DFT results

Compound	Symmetry	Theory	Remark	Result
RbC₈	Fddd, orthorhombic	DFT-r2SCAN	-	volume 13.3 Å³ per atom
Pm-3m SrMg(100) on Fm-3m CaO(100)	-	r2SCAN+rVV10 with HSE06 band edges	this method failed a lab check: a barrier's change between two metals on one substrate	Schottky barrier to the conduction band 1.41 eV; Schottky barrier to the valence band 3.90 eV